Calculated properties

r2SCAN run on intermetallic Mn4CuAgGa2 [Pm], keeping the V4CuAgGa2 lattice finished: magnetic moment = 1.79 Bohr magnetons per atom